Calculated properties

| Crystal | Symmetry | Case | Method | Remark | Result | measured |
|---|---|---|---|---|---|---|
| W2Se3Te | P3m1, no. 156 | -3% strain along the [11-20] axis, no transverse cell relaxation | rev-vdW-DF2 | doubtful | hole effective mass (harmonic mean over directions) 1.189 m_e | - |
| ZrWC | P3m1, no. 156 | - | SevenNet-0 (machine-learned potential) | - | lowest zone-centre optic mode frequency (negative when imaginary) 127.7 cm^-1 | - |
| CsCl-type rubidium bromide | - | +0.75% [110] uniaxial strain | PW91 | - | computed lowest direct band-gap energy E_dir 4.346 eV | unstrained RbBr (rocksalt, Fm-3m): band gap 7.4 eV |
| hexagonal WSi2 | P6222 | +0.75% biaxial strain in the (10-10) plane | r²SCAN | - | unit-cell parameter c 6.661 Å; D_calc 9.836 g/cm3; avg. NN distance rNN 2.578 Å; shortest W–neighbor distance in the first coordination shell 2.588 Å; d_max from W to its first coordination shell 2.683 Å; strain perpendicular to the (10-10) plane -0.361 % | unstrained WSi2 (CrSi2 type (C40), P6222): density 10.12 g/cm³ (X-ray density); unstrained WSi2 (hexagonal, P6222): a = 4.614, c = 6.414 Å |